{"formula": "Cu(111) (clean surface)", "case": "reaction Hf(NMe2)4 → Hf(NMe2)3* + NMe2* (Hf(NMe2)4 = tetrakis(dimethylamido)hafnium) at a full inhibitor layer of 1,3-dimethylimidazol-2-ylidene (bound by IMe → C5H7N2* + ½ H2; 3.4 per nm²), surface cell area 1.48 nm², p = 10 Pa", "xc": "transition-state theory on rev-vdW-DF2//r2SCAN+rVV10", "remark": "not checked against measurements; from a constrained structure, not a true saddle; the inhibitors move aside, over an unknown barrier; with estimated vibrations", "log10 of the forward rate constant from the adsorbed state (s⁻¹) at 250 °C": -27.2}
{"formula": "zinc blende GeSi", "sg": "F-43m", "case": "substitutional W impurity at the Si site (WSi)", "xc": "DD-RSH-CAM", "single stable charge state of the dopant [e]": 0.00}
{"formula": "Re (rhenium)", "sg": "P63/mmc", "case": "vacancy-mediated migration of Ni, substitutional on the Re site, paired with V_Re", "xc": "optB86b-vdW on r2SCAN geometries", "remark": "not checked against measurements", "migration energy in the (001) plane [eV]": 1.85, "upper limit on the migration energy for diffusion in all three dimensions [eV]": 1.92, "E_saddle,max (solute hops) − E_min (solute–vacancy pair) [eV]": 1.85, "Eb(solute–vacancy), with Eb > 0 for attraction [eV]": 0.09}
{"formula": "dissociation of adsorbed Al(C2H5)Br2 into adsorbed Al(C2H5)Br and Br on the Al/Sc-terminated Al3Sc(111) surface", "xc": "RPBE//rev-vdW-DF2", "remark": "this method puts whole depositions too far uphill", "ΔE of reaction with adsorbates at infinite separation [eV]": -0.24}
{"formula": "Al0.67Sc0.33N in the sodium chloride structure with Zn occupying 6.25% of the cation positions and 2.08% of the N positions left vacant to balance the charge", "case": "stress-free, Al29Sc16Zn3N47 SQS supercell, one configuration", "xc": "r2SCAN+rVV10", "remark": "the same calculation in HSE06 missed its lab check", "calculated energy gap (counting any defect levels) [eV]": 1.2}
{"formula": "perovskite BaTiO3:Al,Ta (1 Al_Ti + 1 Ta_Ti per 8 f.u.)", "case": "most stable configuration found, fully relaxed, monoclinic Cm, pseudocubic a ≤ b ≤ c", "xc": "LDA", "remark": "not checked against measurements", "unit cell parameter a [Å]": 3.943, "unit-cell edge length b [Å]": 3.948, "lattice parameter c [Å]": 3.948, "volume per f.u. [Å3]": 61.47, "mean octahedron–anion–octahedron bond angle [deg]": 176.5}
{"formula": "the (114)[1-10] symmetric tilt grain boundary in C11b MoSi2", "xc": "PBEsol", "remark": "not checked against measurements", "separation work [J/m^2]": 3.89}
{"formula": "a-InGaZnO (In:Ga:Zn = 1:3:2)", "case": "Zn atom (neighbours O at 1.94, 1.97, 1.98 and 2.07 Å; nearest metal Ga at 2.94 Å; 4.92 Å from the defect) at an O vacancy (charge +1; the missing O was bonded to 1 In and 2 Ga; nearest metals Ga at 1.8 Å, Ga at 1.8 Å, In at 2.5 Å, Ga at 3.0 Å and Zn at 3.2 Å)", "xc": "r2SCAN", "remark": "not checked against measurements; a learned potential made the glass; the isotropic part lacks core polarization; this form is never the stable one in HSE06", "isotropic ⁶⁷Zn hyperfine coupling constant [MHz]": 12.8, "smallest-magnitude principal component of the zinc-67 hyperfine interaction [MHz]": 11.8, "principal value of A(⁶⁷Zn) with the second-largest magnitude [MHz]": 12.2, "largest-magnitude principal value of the ⁶⁷Zn hyperfine tensor [MHz]": 14.4}
{"formula": "(100) silicon with a 2×1 dimer reconstruction and every dimer atom singly Cl-terminated", "case": "etch step (*Si)2(*SiCl)Si• + SF6(g) → (*Si)2(*SiCl)SiF + SF5(g) (the dangling bond taking F from SF6), 1.18 nm² supercell", "xc": "transition-state theory on rev-vdW-DF2//r2SCAN+rVV10", "remark": "r2SCAN+rVV10 missed its lab check on barriers; semilocal DFT tends to lower or remove radicals' barriers", "common logarithm of the rate in s⁻¹ per empty site for crossing the barrier from the gas at 1 Torr and 250 °C": 4.5, "common logarithm of the rate in s⁻¹ per empty site for crossing the barrier from the gas at 1 Torr and 600 °C": 4.4}
{"formula": "α-cristobalite SiO2(101) with 4.9 single silanols per nm²", "case": "band of the symmetric C-H stretch of CH3 bonded to C (6 modes per cell) at the reacting site after the step O-H* + Mo(NtBu)2(NMe2)2 → O-Mo(NtBu)2(NMe2)* + HNMe2, 1.6 nm² cell", "xc": "r2SCAN+rVV10", "remark": "not checked against measurements; the product may have lower forms", "infrared band strength per cell for out-of-plane polarisation [km/mol]": 41}
{"formula": "gas-phase reaction SiCl3(OiPr) → SiCl2(OiPr) + Cl", "xc": "CCSD(T)//PBE0-D3(BJ)", "ΔH_diss(298 K) of the bond [kJ/mol]": 467.5}
{"formula": "SiH2OH(a) → SiH2(a) + OH(a) on the (110) face of CsCl-prototype RuSi terminated by both Ru and Si", "xc": "harmonic transition-state theory on rev-vdW-DF2", "remark": "this method missed its lab check on barriers; the saddle is mainly another motion than the bond's breaking", "200 °C forward rate constant, log10(k/s⁻¹)": -1.1, "300 °C forward rate constant, log10(k/s⁻¹)": 1.4, "400 °C forward rate constant, log10(k/s⁻¹)": 3.2, "log10 of the reverse rate constant in s⁻¹ at 300 °C, per site at unit coverages": 9.1}
{"formula": "gas-phase ion-pair formation e⁻ + SeH(NEtMe) → SeH⁻ + NEtMe⁺ (rearranged) + e⁻", "xc": "r2SCAN-D4//ωB97X-D3(BJ)", "remark": "not checked against measurements", "Eth (thermochemical, 0 K) [eV]": 5.05}
{"formula": "an extra Cu atom in amorphous ZnSnO3", "case": "charge -1, Fermi level at mid-gap, mean over cells' lowest sites", "xc": "PBEsol on r2SCAN geometries", "remark": "not checked against measurements; a learned potential made the glass; charge or spin leaves the guest in some cells", "solution energy with bulk copper as the reference state [eV]": 0.37, "solution energy with a gas-phase Cu atom as reference [eV]": -3.70}
{"formula": "a-InGaZnO (In:Ga:Zn = 4:1:1)", "case": "O atom (bonded to 2 In and 2 Zn; 2.26 Å from the defect) at interstitial H (charge -1; as a hydroxyl; nearest metals Ga at 2.5 Å, Zn at 2.7 Å, In at 2.7 Å, Zn at 3.1 Å and In at 3.2 Å)", "xc": "r2SCAN", "remark": "not checked against measurements; a learned potential made the glass; it may ionize in a larger cell; metals trap two of the electrons, and in HSE06 such forms are almost never as stable as charge +1; without the cell's charged background, about 0.2 eV higher per unit of positive charge; with the core hole its sign may differ", "initial-state O 1s core-level binding energy shift relative to the O average in the defect-free film [eV]": 0.23, "O 1s binding energy shift in the initial-state approximation, relative to the same atom without the defect [eV]": -0.10}
{"formula": "*CH3NHCH → *CH3NHC + *H over Co(0001)", "xc": "rev-vdW-DF2", "r(C···H) of the scissile bond in the transition structure [Å]": 1.44, "transition-state imaginary-mode wavenumber with immobile slab atoms, sign dropped [cm⁻¹]": 522, "transition-state net Bader charge of the adsorbate [e]": -0.26, "ΔE_ZPE‡ for the forward reaction [eV]": -0.12}
{"formula": "exchange reaction MoO2I2(g) + SiH2Cl2(g) → MoO2ClI(g) + SiH2ClI(g)", "xc": "PBE0-D3(BJ)//ωB97X-D3(BJ)", "remark": "not checked against measurements", "Δ‡H at 298 K (singlet PES, referenced to separated reactants) [kJ/mol]": 95.6}
{"formula": "gaseous MgH(OEt)", "case": "name: ethoxohydridomagnesium", "xc": "ωB97M-V//ωB97X-D3(BJ)", "contribution of magnesium 3s atomic orbitals to the molecular orbital holding the excess electron in the relaxed anion [%]": 41, "contribution of hydrogen 1s atomic orbitals to the molecular orbital holding the excess electron in the relaxed anion [%]": 14, "excess-electron MO fraction outside the free atoms' occupied AO shells (optimized anion) [%]": 41, "r_rms (added-electron orbital, anion at its optimized geometry) [Å]": 2.7}
{"formula": "thermal ALD of RhAl on Al/Rh-terminated RhAl(110) from Rh(CH2CHCH2)(CO)2, then Al(CH3)3, then H2", "case": "doses: 10 Pa for 2 s then 100 Pa for 10 s then 100 Pa for 10 s, with 5 s purges", "xc": "a mean-field microkinetic model on r2SCAN+rVV10//rev-vdW-DF2 (worse than guessing on published processes)", "remark": "this model missed its lab check; the model has no sink for the precursor's carbon, so any that stays limits growth; growth; the co-reactant alone keeps depositing its own metal", "net number of Al atoms deposited per unit area per cycle at 400 °C [atoms/nm²]": 8.9, "net number of Rh atoms deposited per unit area per cycle at 400 °C [atoms/nm²]": 8.7}
{"formula": "B2* → 2 B* on Rh(211)", "xc": "harmonic transition-state theory on r2SCAN+rVV10//rev-vdW-DF2", "remark": "the same calculation in rev-vdW-DF2 missed its lab check on barriers; the slab's lower magnetic state isn't used", "200 °C forward rate constant, log10(k/s⁻¹)": 8.2, "300 °C forward rate constant, log10(k/s⁻¹)": 9.0, "400 °C forward rate constant, log10(k/s⁻¹)": 9.6, "log10 of the reverse rate constant in s⁻¹ at 300 °C, per site at unit coverages": -3.1}
{"formula": "Zn substituting for Sn in free-standing monolayer 1T-SnS2", "xc": "r2SCAN+rVV10", "remark": "a lower bound, as the guest's own compounds aren't counted; not checked against measurements", "uncharged-defect formation energy (Sn-rich, μ_Zn from bulk hcp Zn) [eV]": 1.68, "uncharged-defect formation energy (S-rich, μ_Zn from bulk hcp Zn) [eV]": 0.30}
{"formula": "gas-phase reaction e + WHCl3 → WHCl2 + Cl⁺ + 2e", "xc": "CCSD(T)//ωB97X-D3(BJ)", "remark": "not checked against measurements", "Eth (thermochemical, 0 K) [eV]": 17.13}
{"formula": "SiH4* + Cl* → SiH3* + HCl* on Si-terminated tetragonal WSi2(112)", "xc": "harmonic transition-state theory on rev-vdW-DF2", "remark": "this method missed its lab check on barriers", "log₁₀(k1/s⁻¹), forward step, per site with θ = 1 for each adsorbed reactant, T = 200 °C": -3.5, "log₁₀(k1/s⁻¹), forward step, per site with θ = 1 for each adsorbed reactant, T = 300 °C": -0.9, "log₁₀(k1/s⁻¹), forward step, per site with θ = 1 for each adsorbed reactant, T = 400 °C": 0.9, "log10 of the reverse rate constant in s⁻¹ at 300 °C, per site at unit coverages": 5.0}
{"formula": "polar orthorhombic (space group No. 29) Hf0.5Zr0.5O2 co-substituted with Y (3.12% of cation sites) and Gd (3.12% of cation sites) plus compensating O-site vacancies (1.56% of O sites)", "case": "stress-free, Hf15Zr15YGdO63 SQS supercell, one configuration", "xc": "r2SCAN+rVV10", "average low-frequency dielectric constant at constant strain": 22.9, "clamped static relative permittivity along a (long axis)": 20.0, "ε22^S (static)": 24.1, "κ along the polar axis c (static, fixed strain)": 24.8}